DFT results

compound; space group; system; theory; remark; result
α-alumina; R-3c, no. 167; H(i), +1 charge state, excluding phonon scattering by free carriers, isotropic average; r2SCAN + T-matrix and Boltzmann transport; "this method missed its lab check on dopants that give free carriers; the defect's scattering is probably a little low"; threshold defect concentration (10% decrease in lattice thermal conductivity κ_lat, 300 K) 1.3e+20 cm^-3
the reaction H2O2* + Cl* → OOH* + HCl* on Rh(111); -; -; harmonic transition-state theory on optB88-vdW//rev-vdW-DF2; "the same calculation in rev-vdW-DF2 missed its lab check on barriers; a bond is so stretched that an adsorbate may be little more than its pieces; only an estimate, as no saddle converged"; log10 of the reverse rate constant in s⁻¹ at 300 °C, per site at unit coverages 11.6
bare MgO(100); -; "N atom (bonded to 2 H and N, and to Mg of the surface; one of 2 alike) of intact adsorbed N2H4, coverage 0.71 per nm²"; r2SCAN ΔSCF on r2SCAN+rVV10 geometries; -; binding energy E_b of the nitrogen 1s level with respect to the vacuum level of the surface without adsorbates (calibrated to one measured line) 405.77 eV
atomic carbon adsorbed on ruthenium (0001) with CN preadsorbed at 3.9 per nm²; -; supercell area of 1.02 nm²; rev-vdW-DF2; this method missed its lab check on clean surfaces; "formation energy with CH4(g) and H2(g) as reference states 1.59 eV; coverage-induced change in adsorption energy from the clean surface (positive if weaker) 0.49 eV"
wurtzite cadmium sulfide; P63mc, no. 186; Zn(i); r2SCAN+rVV10; this charge state isn't settled; nearest-neighbor Zn-S distance (charge state +1) 2.49 Å
amorphous SiO2 with 4.1 Si-CH3 groups/nm²; -; "S atom (in a molecule with no bond to the surface; bonded to H and C) of intact adsorbed PhSH, 0.69 nm⁻² coverage"; r2SCAN+rVV10; one small patch, and a learned potential made the glass; "sulfur–hydrogen bond length 1.34 Å; sulfur–carbon bond length 1.76 Å; vertical position with respect to the top non-H surface atom prior to adsorption 0.4 Å"
O vacancy holding two H in amorphous In-Ga-Zn oxide (In:Ga:Zn = 5:1:6); -; -; HISS; "a learned potential made the glass; not checked against measurements; a larger cell would probably lower r2SCAN's barrier at some sites"; "standard deviation over sites of the lowest single-jump migration barrier (two metal–H to one metal–H plus OH, charge 0) 0.24 eV; σ over sites of the lowest single-step E_a (2 M–H → H2, q = 0) 0.26 eV"
germanium; P63/mmc, no. 194; interstitial Na at the I3 (T2) stacking fault on (0001), in the q = +1 charge state; HSE06 on r2SCAN geometries (VASP); not checked against measurements; energy of segregation to the preferred site within or next to the fault (negative when segregation is favored) 0.015 eV
the gas-phase reaction SnCl3(NEtMe) → SnCl3(NHMe) + C2H4; -; -; ωB97M-V//PBE0-D3(BJ); not checked against measurements; "ΔH_rxn at 298 K 82.8 kJ/mol; reaction Gibbs free energy at 298 K and 1 bar 31 kJ/mol; reaction Gibbs free energy at 500 K and 1 bar -5 kJ/mol; reaction Gibbs free energy at 700 K and 1 bar -41 kJ/mol"
the gas-phase abstraction AlCl3 + CH3 → AlCl2 + CH3Cl; -; -; ωB97M-V//ωB97X-D3(BJ); -; "transmission coefficient κ (Eckart tunneling, highest TS, 100 °C) 1; transmission coefficient κ (Eckart tunneling, highest TS, 200 °C) 1; transmission coefficient κ (Eckart tunneling, highest TS, 300 °C) 1; transmission coefficient κ (Eckart tunneling, highest TS, 400 °C) 1"
bare Cu(111); -; "surface Cu atom (bonded to 9 Cu, and to I and Zr of the adsorbate; 0.1 Å above the adsorbate-free surface's top heavy atom; one of 2 alike) beside intact adsorbed ZrI4, coverage 1.14 per nm²"; r2SCAN ΔSCF on r2SCAN+rVV10 geometries; its lab check passed, but had no case like this; "BE(Cu 2p3/2) relative to the Fermi edge with single-line experimental calibration 932.76 eV; ΔE_B(Cu 2p3/2) relative to the substrate line -0.05 eV; initial-state term of ΔE_B(Cu 2p3/2) relative to the substrate line -0.07 eV; Cu 2p3/2 core-level shift from the substrate line (final-state part only) 0.02 eV"
hydroxylated monoclinic HfO2(-111) surface (2.3 terminal OH/nm², 2.3 bridging OH/nm²); -; "S atom (in C2H5S; bonded to C, and to 2 Hf of the surface) of the adsorbed product of the step OH* + EtSH → SEt* + H2O, 0.76 nm⁻² coverage"; HSE06 ΔSCF on r2SCAN+rVV10 geometries; "not checked against measurements; the product may have lower forms"; S 2p3/2 binding energy shift vs. S bound to H and C in gaseous EtSH -2.58 eV
cobalt disilicide; Fm-3m, no. 225; cubic fluorite phase, isotropic in-plane tensile strain in (100), stress-free along the normal; DFT-r2SCAN; -; smallest elastic wave modulus when biaxially strained by 12% 14.1 GPa
H-terminated Si(111) (one H per top-layer Si atom); -; "surface Si atom (bonded to 2 Si, and to 2 F of the adsorbate; 0.6 Å above the adsorbate-free surface's top heavy atom) beside reacted F2 (split into 2 × F (on Si)), 0.87 nm⁻² coverage"; r2SCAN ΔSCF on r2SCAN+rVV10 geometries; other products may be lower; "binding energy E_b of the silicon 2p3/2 level with respect to the vacuum level of the surface without adsorbates (calibrated to one measured line) 106.15 eV; ΔE_B(Si 2p3/2) relative to the substrate line 2.16 eV; initial-state term of ΔE_B(Si 2p3/2) relative to the substrate line 1.36 eV; Si 2p3/2 core-level shift from the substrate line (final-state part only) 0.80 eV"
Al(N(CH3)2)2(CH3) adsorbed on Al-terminated Al3Ta(110); -; -; detailed balance with unit sticking on optB88-vdW//rev-vdW-DF2; the same calculation in rev-vdW-DF2 missed its lab check on binding energies; "log10 k_des(200 °C) in s⁻¹ -9.4; log10 k_des(300 °C) in s⁻¹ -4.2; log10 k_des(400 °C) in s⁻¹ -0.5"
the gas-phase reaction WF6 + NH3 → WF5(NH2) + HF; -; -; PBE0-D3(BJ); "not checked against measurements; the barrier from the reactants' complex may be much higher"; "single-step enthalpy of the transition state relative to separated reactants at 298 K 84.2 kJ/mol; S(TS) − ΣS(separated reactants) at 298 K and 1 bar, one step -141 J/(mol K)"
N occupying the oxygen site in underdense a-InGaZnO4 (ρ = 4.75 g cm⁻³); -; O site originally coordinated by Ga (1.83 Å) and two In (2.10 and 2.21 Å); DFT-HSE06; "a learned potential made the glass; not checked against measurements, and a related check on crystals missed; a single hole may be bound too weakly; one site in one model"; "E_CBM - E(+/0) 1.70 eV; E_CBM - E(0/-) 0.54 eV; E(+/0) - E_VBM 0.88 eV; E(0/-) - E_VBM 2.05 eV"
oxygen vacancy in amorphous mixed In–Zn oxide, metal ratio In:Zn = 1:3; -; model 5 (153 atoms/cell); DFT-HSE06; "a learned potential made the glass; not checked against measurements"; effective long-range hopping barrier with the deepest site as energy zero, charge +2 1.31 eV
amorphous In-Zn oxide (In:Zn = 2:1); -; "In atom (bonded to 6 O; 2.68 Å from the defect) at an O vacancy holding two H (charge +2; as one H on metal and a hydroxyl; the missing O was bonded to 2 In and 2 Zn; nearest metals In at 2.0 Å, Zn at 2.1 Å, In at 2.7 Å, Zn at 3.3 Å and Zn at 3.4 Å)"; DFT-r2SCAN; "not checked against measurements; a learned potential made the glass; without the cell's charged background, about 0.2 eV higher per unit of positive charge; with the core hole its sign may differ"; "initial-state In 1s core-level shift (CLS) from the mean In binding energy in the defect-free film 0.47 eV; initial-state In 1s core-level binding energy shift relative to the same atom in the defect-free structure 0.01 eV"
OH⁻ attack on SiH(SiH3)2-H (a cluster representing silicon) with Si–H cleavage in water; -; microsolvated by 2 extra waters, 1 mol/L etchant, associative route, not the most favorable path found; DLPNO-CCSD(T)/CBS//B3LYP-D4 plus ωB97M-V/SMD solvation; this method missed its lab check; activation free energy at 25 °C (largest rise from the reactants or any earlier minimum) 77.5 kJ/mol
wurtzite ZnO:Sc with 4.17% cation-site substitution and 2.08% of cation sites vacant for charge compensation; -; stress-free, Zn45Sc2O48 SQS supercell, one configuration, monodomain; DFT-PBEsol; "not checked against measurements; functionals disagree widely"; stress-form piezoelectric constant (e33) 1.75 C/m2
O vacancy near the interface of a HfO2 and SiO2 bilayer on Si(001), HfO2 outermost; -; 0.1 Å past interface 1, in the a-SiO2 film covering the top (001) face of Si, site's bonded neighbours: 2 Si; DFT-HSE06; "one site in one model; this method missed its lab check"; effective U for charge state -1 -1.62 eV
the gas-phase dissociative ionization e⁻ + Hf(NHMe)4 → Hf(NHMe)3 + NHMe⁺ (rearranged) + 2 e⁻; -; -; B2GP-PLYP-D3(BJ)//ωB97X-D3(BJ); not checked against measurements; 0 K thermochemical limit for the reaction 10.27 eV
aqueous F⁻ attack on cluster-modeled low-k organosilicate (SiF3-CH3) with Si-C bond rupture; -; 1 further explicit water, etchant at 1 mol/L, associative path; ωB97M-V/SMD//B3LYP-D4; "this method missed its lab check; no saddle was found, so a constrained structure stands in for it; in ωB97M-V/SMD it lies below a neighboring minimum, so is no barrier from that side; with so few waters the separated reactants lie too high, so the etchant seems too reactive"; free energy of the Si–F bond-forming transition state TS1 relative to the isolated reactants at 25 °C 26.3 kJ/mol
[NbF4(OH)(H2O)](aq) + HF ⇌ [NbF5(H2O)2](aq); -; -; ωB97M-V/SMD//B3LYP-D4 with 12 explicit outer waters; "not checked against measurements, and ωB97M-V/SMD's mean absolute error on binding constants is 1.8 log units; a species often fell apart among outer waters"; "decadic logarithm of K_eq at 25 °C 0.4; standard Gibbs free energy of reaction at 25 °C -2.3 kJ/mol"
bare NiAl(110); -; "surface Ni atom (bonded to 6 Al and 4 Ni, and to C of the adsorbate; 0.1 Å below the adsorbate-free surface's top heavy atom; one of 2 alike) beside intact adsorbed CH3, coverage 1.08 per nm²"; r2SCAN ΔSCF on r2SCAN+rVV10 geometries; its lab check passed, but had no case like this; "BE(Ni 2p3/2) relative to the Fermi edge with single-line experimental calibration 852.56 eV; ΔE_B(Ni 2p3/2) relative to the substrate line -0.32 eV; initial-state term of ΔE_B(Ni 2p3/2) relative to the substrate line -0.24 eV; Ni 2p3/2 core-level shift from the substrate line (final-state part only) -0.08 eV"
the gas-phase dissociation AlMe3(py) → AlMe3 + pyridine; -; py: pyridine; B2GP-PLYP-D3(BJ)//ωB97X-D3(BJ); not checked against measurements; BDE at 0 K 1.13 eV
K; Fm-3m; r2SCAN structure; DFT-r2SCAN; -; "ballistic conductance per unit area across the (001) plane 0.327 ×10¹⁵ S/m²; ballistic conductance per unit area across the (110) plane 0.326 ×10¹⁵ S/m²; ballistic conductance per unit area across the (111) plane 0.326 ×10¹⁵ S/m²"
platinum; Fm-3m, no. 225; nitrogen interstitial migration, exposed to N2 at 1 bar, extrapolated from infinite dilution, ignoring compound formation; PBEsol + harmonic transition-state theory on rescaled r2SCAN geometries and vibrations; "the same calculation in r2SCAN missed its lab check on diffusivities; run without spin, though r2SCAN would give the crystal moments"; "common logarithm of the permeability coefficient in atoms per metre per second at 100 °C -32.7; common logarithm of the permeability coefficient in atoms per metre per second at 400 °C -10.0; common logarithm of the permeability coefficient in atoms per metre per second at 800 °C 0.6"
reaction Te(SH)2(g) + e⁻ → Te(SH)⁺(g) + SH⁻(g) + e⁻; -; -; r2SCAN-D4//ωB97X-D3(BJ); "not checked against measurements; a ground state's spin is unsure"; 0 K thermochemical limit for the reaction 8.40 eV
fcc Ir symmetric tilt Σ5 (310)/[001] GB with Si solute; -; substituted for the most compressed Ir atom, one solute atom per 0.94 nm² of grain boundary; DFT-r2SCAN; this method missed its lab check; dopant or impurity segregation energy, bulk Ir substitutional site as zero (negative if trapped) -0.15 eV
gaseous FeCl(CO); -; name: carbonylchloroiron; ωB97X-D3(BJ); -; "Fe–Cl distance 2.175 Å; Fe–C distance 1.833 Å; C–Fe–Cl angle 179 °"